DFT results

With r2SCAN+rVV10, we obtain for a surface Ti atom (bonded to 5 Si, and to O of the adsorbate; level with the adsorbate-free surface's top heavy atom) beside reacted O2 (split into 2 × O (on Si and Ti)) on bare TiSi2 (001) substrate (C54 phase) (surface coverage 0.64 nm⁻²) (remark: the thin slab distorts; the surface is metastable, as it has a lower form; other products may be lower) a shortest Ti–Si bond length of 2.51 Å, a maximum Ti–Si bond length of 2.76 Å and a titanium–oxygen bond distance to the adsorbate of 1.83 Å.